TiW4 (R-3m)
functional: HSE06
DOS within ~0.2 eV of EF: 0.390 states/eV per atom
GH: 109.6 GPa
isotropic Young's modulus in the Voigt–Reuss–Hill (VRH) scheme: 290.7 GPa
elastic stiffness c11: 418.3 GPa
elastic stiffness c12: 217.8 GPa
elastic stiffness c13: 213.1 GPa

Y2CuGa (P4/mmm)
functional: r2SCAN
DOS within ~0.2 eV of EF: 0.596 states/eV per atom
average band velocity magnitude at EF: 4.211 10⁵ m/s
free-carrier plasma energy averaged over all directions: 3.937 eV
ħω_p,ab: 4.001 eV
Drude plasma energy ħω_p along the c axis: 3.806 eV
⟨ρλ⟩ (orientational average): 15.61 10⁻¹⁶ Ω m²

Hf2SSe5Ti (Cm), pressure: 6 GPa
functional: HSE06+D3(BJ)
DOS within ~0.2 eV of EF: 0.063 states/eV per atom

TaWMo2N4 (P-3m1), at 3 GPa
functional: r2SCAN
DOS within ~0.2 eV of EF: 0.317 states/eV per atom